Within r2SCAN+rVV10, cation-codoped polar orthorhombic HfO2 containing Al (12.5% of cation sites) and W (6.25% of cation sites) (zero pressure, one Hf26Al4W2O64 SQS) is found to have an average dynamical charge of Al, Born (transverse) of 3.45 e, an average dynamical charge of Hf, Born (transverse) of 5.19 e, an average dynamical charge of W, Born (transverse) of 6.60 e and an average dynamical charge of O, Born (transverse) of -2.53 e.

the In_5 cluster on a 1T-HfS2 monolayer (non-reacted adsorption configuration) was studied in rev-vdW-DF2 (remark: the same calculation in r2SCAN+rVV10 missed its lab check; a larger cell may hold a lower, longer shape), where its total energy difference, heaped or upright configuration minus flat-lying configuration equals 0.79 eV.

One sulfur atom captured by a single vacancy in tantalum metal (Ta) (space group #229) (S at a site neighboring 5 Ta) was studied in r²SCAN, where its ħω_min of the three S normal modes (frozen host) equals 22 meV, its ħω_2 of S in the frozen host (ω_1 ≤ ω_2 ≤ ω_3) equals 29 meV and its energy of the highest of the three local vibrational modes of S in a frozen host lattice equals 29 meV.

A fluorine–hydrogen defect pair (F(i)–H(i)) in wurtzite gallium(III) nitride (space group #186) (total magnetization (μB): 0 for q = +2, 1 for q = +1) was studied in r²SCAN (remark: the same atoms are lower as another defect; it has rearranged away from the named sites; this method missed its lab check), where its ε(+/2+) − E_v equals 0.72 eV and its E_c − ε(+/2+) equals 1.64 eV.

An ordered monolayer of the alkyne C8H6 (R-C≡CH → RCC* + ½ H2, R = phenyl) on bare Pt(111) (4.28 molecules per nm², 2 per cell) was studied in rev-vdW-DF2 (remark: this kind of calculation missed its lab check; such changes were mostly too negative), where its ΔWF upon coating equals -2.58 eV.

Within HSE06-D3//r2SCAN+rVV10, SiHCl3 on hydroxylated β-Ga2O3(010) with 5.8 μ1-OH and 5.8 bridging OH per nm² (not dissociated, surface concentration 0.73E14 cm-2) (remark: not checked against measurements; at best metastable, as a reacted form is lower in r2SCAN+rVV10; a bond of the surface opens) is found to have an E_ad (negative values indicate attraction to the surface) of -1.59 eV.

The Al_Si–N_Ni pair with N off-center in nickel monosilicide (NiSi) (space group #62) (MnP structure type, 96-site cell, separated by 1.89 Å (2.31 Å between the unrelaxed lattice sites), 1 common host neighbour(s), N with 2 Si and 1 Ni neighbours) was studied in PBEsol on rescaled r2SCAN geometries (remark: not checked against measurements; may include binding to the vacancy beside N; the interaction reaches far, so further shells and periodic images may matter), where its E_bind (> 0 attractive, < 0 repulsive) equals 0.276 eV.

Ga on Si's site in ZrSi2 (space group Cmcm) (the lowest of the inequivalent sites, rich limits set by the pure elements or spontaneous vacancies, ignoring other compounds) was studied in r²SCAN (remark: not checked against measurements), where its defect formation energy of dissolved Ga, Zr-rich chemical potentials, bulk Ga reference equals -0.96 eV and its defect formation energy of dissolved Ga, Si-rich chemical potentials, bulk Ga reference equals -0.17 eV.